gas-phase reaction RhCp(vtms)(CO) → RhCp(CO) + SiMe3(vinyl), vtms: vinyltrimethylsilane by PBE0-D3(BJ) (remark: not checked against measurements; a ground state's spin is unsure) → bond dissociation enthalpy (BDE) at 298 K 207.9 kJ mol⁻¹, molar reaction entropy Δ_rS_m at 298 K and 1 bar 204 J/(mol K)
the gas-phase reaction Si(NMe2)(OMe)3 → Si(NMe2)(OMe)2 + OMe by PBE0-D3(BJ) (remark: not checked against measurements) → bond dissociation enthalpy (BDE) at 298 K 479.7 kJ mol⁻¹, molar reaction entropy Δ_rS_m at 298 K and 1 bar 180 J/(mol K)
gas-phase reaction ZnH(SMe) → ZnH + SMe by ωB97M(2)//PBE0-D3(BJ) (remark: not checked against measurements) → bond dissociation enthalpy (BDE) at 298 K 331.0 kJ mol⁻¹
gas-phase reaction Si(iBu)F3 → SiF3 + iBu by ωB97M-V//PBE0-D3(BJ) → bond dissociation enthalpy (BDE) at 298 K 419.3 kJ mol⁻¹, free energy change ΔG for the reaction at 298 K, 1 bar 364 kJ mol⁻¹, free energy change ΔG for the reaction at 500 K, 1 bar 324 kJ mol⁻¹, free energy change ΔG for the reaction at 700 K, 1 bar 284 kJ mol⁻¹
gas-phase reaction MgBr → Mg + Br by ωB97M-V//PBE0-D3(BJ) (remark: not checked against measurements) → bond dissociation enthalpy (BDE) at 298 K 233.5 kJ mol⁻¹, free energy change ΔG for the reaction at 298 K, 1 bar 210 kJ mol⁻¹, free energy change ΔG for the reaction at 500 K, 1 bar 194 kJ mol⁻¹, free energy change ΔG for the reaction at 700 K, 1 bar 177 kJ mol⁻¹
gas-phase reaction AuMe3(CO) → AuMe3 + CO by ωB97M(2)//PBE0-D3(BJ) (remark: this method missed its lab check) → bond dissociation enthalpy (BDE) at 298 K 101.2 kJ mol⁻¹
gas-phase reaction SeMe(OEt) → SeMe + OEt by r2SCAN-D4//PBE0-D3(BJ) (remark: not checked against measurements) → bond dissociation enthalpy (BDE) at 298 K 202.6 kJ mol⁻¹
gas-phase reaction SnMe3(nPr) → SnMe3 + nPr by ωB97M(2)//PBE0-D3(BJ) → bond dissociation enthalpy (BDE) at 298 K 283.7 kJ mol⁻¹
gas-phase reaction Al(SiH3)3 → Al(SiH3)2 + SiH3 by ωB97M-V//PBE0-D3(BJ) (remark: not checked against measurements) → bond dissociation enthalpy (BDE) at 298 K 283.6 kJ mol⁻¹, free energy change ΔG for the reaction at 298 K, 1 bar 243 kJ mol⁻¹, free energy change ΔG for the reaction at 500 K, 1 bar 214 kJ mol⁻¹, free energy change ΔG for the reaction at 700 K, 1 bar 185 kJ mol⁻¹
gas-phase reaction InMe3(CO) → InMe3 + CO by ωB97M(2)//PBE0-D3(BJ) (remark: this method missed its lab check) → bond dissociation enthalpy (BDE) at 298 K 16.9 kJ mol⁻¹
gas-phase reaction Cu(hfac)2(thf) → Cu(hfac)2 + THF, hfac: hexafluoroacetylacetonato, thf: tetrahydrofuran by r2SCAN-D4//PBE0-D3(BJ) (remark: this method missed its lab check) → bond dissociation enthalpy (BDE) at 298 K 58.8 kJ mol⁻¹
gas-phase reaction ZrCl3(StBu) → ZrCl3 + StBu by ωB97M-V//PBE0-D3(BJ) (remark: not checked against measurements) → bond dissociation enthalpy (BDE) at 298 K 346.6 kJ mol⁻¹, free energy change ΔG for the reaction at 298 K, 1 bar 295 kJ mol⁻¹, free energy change ΔG for the reaction at 500 K, 1 bar 257 kJ mol⁻¹, free energy change ΔG for the reaction at 700 K, 1 bar 219 kJ mol⁻¹